DFT results

Crystal, Space group, System, Theory, Remark, Result
Hf2S, P63/mmc, -, AM05, doubtful, density of states within about 0.2 eV of the Fermi energy 0.465 states/eV per atom
trigonal ordered CaAuP0.5Sb0.5, #156, under 4 GPa pressure, HSE, -, density of states within about 0.2 eV of the Fermi energy 0.037 states/eV per atom
orthorhombic yttrium aluminum boride YAlB, #63, -, r²SCAN+D3(BJ), -, density of states within about 0.2 eV of the Fermi energy 0.497 states/eV per atom
trigonal ordered AgGaS1.5Te0.5, #156, under 1 GPa pressure, rVV10, -, density of states within about 0.2 eV of the Fermi energy 0.344 states/eV per atom
YIr3B2, P6/mmm, -, r²SCAN, -, "density of states within about 0.2 eV of the Fermi energy 0.294 states/eV per atom; ħω_p (directional average) 4.371 eV; bare in-plane plasma frequency ωp,ab 3.423 eV; Drude ħω_p (c-axis component) 5.821 eV; (ρλ)_avg over directions 15.76 10⁻¹⁶ Ω m²; ρ0λ within the basal plane 23.89 10⁻¹⁶ Ω m²"
hexagonal tantalum tungsten vanadium phosphide TaW2VP4, #187, -, WC, -, density of states within about 0.2 eV of the Fermi energy 0.474 states/eV per atom
trigonal RuPt3Ni2 intermetallic, #156, -, optB88-vdW, -, density of states within about 0.2 eV of the Fermi energy 1.727 states/eV per atom; electron spin polarization in an energy window around EF -38.84 %; highest spin magnetic moment among all atomic sites 0.723 μ_B
hexagonal Zr2CN, #194, cell parameters taken from Nb2CN, AM05, -, density of states within about 0.2 eV of the Fermi energy 0.345 states/eV per atom
tetragonal HfTaCu intermetallic, #123, -, r²SCAN, -, "density of states within about 0.2 eV of the Fermi energy 0.890 states/eV per atom; ħω_p (directional average) 4.139 eV; bare in-plane plasma frequency ωp,ab 4.378 eV; Drude ħω_p (c-axis component) 3.615 eV; (ρλ)_avg over directions 10.35 10⁻¹⁶ Ω m²; ρ0λ within the basal plane 8.997 10⁻¹⁶ Ω m²"
MnFe2Co3, P4/mmm, -, GGA-PBEsol, -, density of states within about 0.2 eV of the Fermi energy 0.536 states/eV per atom; electron spin polarization in an energy window around EF 19.25 %; highest spin magnetic moment among all atomic sites 3.000 μ_B
rhombohedral tin indium nitride Sn2InN, #166, -, HSE12s, -, density of states within about 0.2 eV of the Fermi energy 0.302 states/eV per atom; mean Fermi velocity ⟨vF⟩ 11.06 10⁵ m/s
cubic magnesium yttrium carbide MgY3C, #221, "ε_[110] = +1%, uniaxial", GGA-PBEsol, -, density of states within about 0.2 eV of the Fermi energy 1.381 states/eV per atom; E_strain 0.599 meV per atom; uniaxial normal stress (compression negative) 0.893 GPa
trigonal aluminum lanthanum nickel arsenide AlLaNi2As2, #164, -, HSE, -, density of states within about 0.2 eV of the Fermi energy 0.072 states/eV per atom
trigonal Ta2W3Mo4 intermetallic, #164, -, GGA-PBEsol, doubtful, density of states within about 0.2 eV of the Fermi energy 0.425 states/eV per atom
Y3CuZn2, P-3m1, on the lattice of Y3AuZn2, HSE, -, density of states within about 0.2 eV of the Fermi energy 0.668 states/eV per atom
orthorhombic TiNb5 intermetallic, #65, under 7.5 GPa pressure, LDA, -, density of states within about 0.2 eV of the Fermi energy 1.532 states/eV per atom
trigonal scandium titanium nitride ScTi2N3, #164, cell parameters taken from ScHf2N3, HSE, -, density of states within about 0.2 eV of the Fermi energy 0.267 states/eV per atom
SrMg2AuGa, I4mm, -, GGA-PBEsol, -, "density of states within about 0.2 eV of the Fermi energy 0.619 states/eV per atom; ħω_p (directional average) 5.646 eV; bare in-plane plasma frequency ωp,ab 5.506 eV; Drude ħω_p (c-axis component) 5.917 eV; (ρλ)_avg over directions 11.17 10⁻¹⁶ Ω m²; ρ0λ within the basal plane 10.64 10⁻¹⁶ Ω m²"
cubic TaNi5 intermetallic, #216, "ε_[111] = -2.4%, uniaxial", MVS, -, density of states within about 0.2 eV of the Fermi energy 0.745 states/eV per atom
orthorhombic AuCu5Sn2 intermetallic, #38, -, GGA-PBEsol, doubtful, density of states within about 0.2 eV of the Fermi energy 0.275 states/eV per atom
orthorhombic MgHfZnGa intermetallic, #47, +2.25% biaxial strain parallel to (010), AM05, -, density of states within about 0.2 eV of the Fermi energy 0.341 states/eV per atom; mean Fermi velocity ⟨vF⟩ 6.160 10⁵ m/s; E_strain 9.152 meV per atom; mean biaxial stress (tension positive) 3.716 GPa
Ir5Cu, P4/mmm, -, rSCAN, -, density of states within about 0.2 eV of the Fermi energy 0.905 states/eV per atom
tetragonal AgPd2Sn intermetallic, #99, -, GGA-PBEsol, -, density of states within about 0.2 eV of the Fermi energy 0.500 states/eV per atom
tetragonal SrCuO2, -, "ε_[100] = +0.75%, uniaxial", WC, -, density of states within about 0.2 eV of the Fermi energy 0.178 states/eV per atom; mean Fermi velocity ⟨vF⟩ 6.793 10⁵ m/s